Calculated properties

Compound & System & Functional & Net spin on all the La atoms [electrons] & Net spin on all the N atoms [electrons] & Net spin on all the O atoms [electrons] \\
\hline
hexagonal lanthanum oxide & pair made of nitrogen substituting for oxygen and a vacant lanthanum site (NO–VLa), charge +1, spin 1/2, on the O site with 4 La at a mean 2.39 Å, about C1 symmetry & r²SCAN on HSE06 geometries & 0.03 & 0.64 & 0.33 \\